HSE predicts that interstitial hydrogen near the interface between nitrided SiO2 and 4H-SiC(11-20) (host a-SiO2, depth from interface 1: 1.4 Å, bonded neighbors: 1 N at q = +1, 1 Si at q = -1) (remark: one site in one model; the H stays a proton, with its electrons on the stack's own atoms; its depth differs with its charge; this method missed its lab check) has a U_eff (q = 0) of -1.82 eV. r²SCAN gives an N vacancy close to the SiO2/GaN interface for the two polar orientations of GaN (GaN (000-1) N-face against SiO2, interface 2, 3.2 Å into GaN, site bonded to 4 Ga) (remark: one site in one model; the same calculation in HSE06 missed its lab check) a U_eff (q = 0) of -0.03 eV. HISS gives H_i near a-SiO2 on β-Ga2O3(010) (host a-SiO2, depth from interface 2: 1.6 Å, bonded neighbors: 1 O at q = +1, 1 Ga at q = -1) (remark: one site in one model; includes a wider rearrangement of the stack; the H stays a proton, with its electrons on the stack's own atoms; its depth differs with its charge; the same calculation in HSE06 missed its lab check) a U_eff (q = 0) of -2.42 eV. TASK predicts that a near-interface V_Si at SiO2/relaxed Si0.5Ge0.5(001) (0.8 Å into the Si0.5Ge0.5 from interface 2, at a site bonded to 1 Ge + 2 O + 1 Si) (remark: one site in one model; the defect moves or rebonds away from this site; includes a wider rearrangement of the stack; the same calculation in HSE06 missed its lab check) has a U_eff (q = 0) of 0.37 eV. r²SCAN gives V_In near the In0.5Ga0.5As/InP(001) interface, with the In0.5Ga0.5As pseudomorphic (InP side of interface 1, d = 0.8 Å, NN = 2 As + 2 P) (remark: one site in one model; the defect moves or rebonds away from this site; not converged with the cell's size; a broken-symmetry spin state; the same calculation in HSE06 missed its lab check) a U_eff (q = 0) of -0.32 eV. HISS gives V_Ga near the interface of Al2O3 with the (110) face of In0.5Ga0.5As (In0.5Ga0.5As side of interface 2, 9.1 Å in, lower In0.5Ga0.5As (110) face against Al2O3, 4 As first neighbours) (remark: one site in one model; the defect moves or rebonds away from this site; the same calculation in HSE06 missed its lab check) a U_eff (q = +2) of -0.65 eV, a U_eff (q = +1) of 1.40 eV, a U_eff (q = 0) of -0.34 eV and a U_eff (q = -1) of -0.33 eV. TASK predicts that V_As near the Al0.25Ga0.75As/GaAs(001) interface, with the Al0.25Ga0.75As pseudomorphic (Al0.25Ga0.75As side of interface 1, d = 5.0 Å, NN = 1 Al + 3 Ga) (remark: one site in one model; includes a wider rearrangement of the stack; not converged with the cell's size; the same calculation in HSE06 missed its lab check) has a U_eff (q = -1) of 0.50 eV. HSE predicts that oxygen interstitial in low-density a-InGaZnO4 with a density of 5.53 g cm⁻³ (at a site where it rests at charge 0 as a peroxide ion, with O bonded to Zn at 2.00 Å, Ga at 2.05 Å, In at 2.38 Å, and O bonded to Zn at 1.97 Å, Zn at 2.11 Å) (remark: a learned potential made the glass; not checked against measurements, and a related check on crystals missed; a single hole may be bound too weakly; one site in one model; includes a lasting rearrangement of the glass) has a correlation energy U of -0.12 eV.